First-principles data

At the DFT-r2SCAN level, monoclinic B3LaO10Sr4 (space group #8) (temperature: 300 K) shows a lattice thermal conductivity (a) of 1.1 W/(m K), a lattice thermal conductivity (b) of 1.2 W/(m K) and a lattice thermal conductivity (c) of 1.6 W/(m K).
According to DFT-HSE06, weberite-type Ag2F7GaNi has an electronic permittivity of 2.48, a refractive index of 1.57, a birefringence of 0.012, a reflectance below the gap of 0.050 and an electronic polarisability of 11.3 Å³ per formula unit.
According to r2SCAN+U, MgTiW(PO4)3 (space group Cc) has a rms displacement at 298 K (W, a) of 0.059 Å, a rms displacement at 298 K (W, b) of 0.066 Å, a rms displacement at 298 K (W, c) of 0.061 Å, a rms displacement at 298 K (P, a) of 0.073 Å, a rms displacement at 298 K (P, b) of 0.066 Å and a rms displacement at 298 K (P, c) of 0.071 Å.
At the r2SCAN+U level, MoO(PO4) (space group Cc) (at 600 K) shows a frequency below which heat is carried in 100 nm grains (50%) of 72 cm-1 and a frequency below which heat is carried in 100 nm grains (90%) of 354 cm-1.